Crystal	Space group	Case	Functional	Remark	Specific surface energy [J/m^2]
In6N3PAs2	P31m, trigonal	(10-10) facet, 11.5 Å film	N12	doubtful: it includes the strain energy of another functional's geometry	0.08
aluminum niobate	P2/c, monoclinic	(001) facet, 7.3 Å film	HSE06	-	1.48
Y4IrAg3	P4/mmm, tetragonal	(110) facet, 9.9 Å film	HSE06	doubtful: it includes the strain energy of another functional's geometry	1.00
ZrTi2Pt3Si3	P3m1, trigonal	(11-20) facet, 6.3 Å film	WC	doubtful: it includes the strain energy of another functional's geometry	2.32
CuSbTe	Pnma, orthorhombic	(010) facet, 8.6 Å film	HSE06	doubtful: it includes the strain energy of another functional's geometry	0.41
HfRuSi	Pnma	(100) surface, 15.9 Å film	OFR2	doubtful: it includes the strain energy of another functional's geometry	2.77
magnesium sesquicarbide	C2/m, monoclinic	(100) facet, 14.0 Å film	HSE06	-	1.74
CaLa2ZrO6	P21/c, monoclinic	(010) facet, 12.0 Å film	HSE06	-	1.01
BaAgGaGe2	I-4m2, tetragonal	(100) facet, 6.9 Å film	optB86b-vdW	doubtful: it includes the strain energy of another functional's geometry	0.80
BaIrRhCu	R3m, rhombohedral	(11-20) facet, 8.7 Å film	r²SCAN	doubtful	1.40
CrRu3	Imm2, orthorhombic	(100) facet, 6.7 Å film	r²SCAN+rVV10	doubtful: it includes the strain energy of another functional's geometry	3.25
Sc5Bi4Se	I4/mmm, tetragonal	(110) facet, 11.7 Å film	HSE06	doubtful: it includes the strain energy of another functional's geometry	0.41
Mg5Y	R32, rhombohedral	(10-10) facet, 4.8 Å film	vdW-DF-C09	doubtful: it includes the strain energy of another functional's geometry	0.97
MgPt2Al	I4/mmm	(100) surface, 6.1 Å film	r²SCAN	-	1.58
Y2PdGe2	P4/mbm	(100) surface, 10.1 Å film	PET-MAD-S 1.6 (machine-learned potential)	-	1.33
sodium tetrafluoroaluminate	Cmcm, orthorhombic	(110) facet, 3.5 Å film	PBEsol	-	0.50
Cs2PaF7	C2/c, monoclinic	(001) facet, 10.4 Å film	HISS	doubtful: it includes the strain energy of another functional's geometry	0.14
Ti3W	Cmcm, orthorhombic	(001) facet, 4.4 Å film	vdW-DF-cx	doubtful: it includes the strain energy of another functional's geometry	2.24
Cd3ZnSe3Te	Cm, monoclinic	(010) facet, 4.3 Å film	r²SCAN	-	0.25
SrCoSeO6	P312, trigonal	(11-20) facet, 4.9 Å film	PBEsol	-	0.73
LaFeSi2	Cmcm, orthorhombic	(001) facet, 10.0 Å film	HSE12s	doubtful: it includes the strain energy of another functional's geometry	-0.17
Ti3N	R-3c	(10-10) surface, 4.4 Å film	PET-MAD-S 1.6 (machine-learned potential)	-	2.58
VCu2	I4/mmm, tetragonal	(110) facet, 8.8 Å film	PBEsol	-	2.22
Mg4PtCu	I422, tetragonal	(100) facet, 9.6 Å film	r²SCAN+D3(BJ)-ATM	-	1.41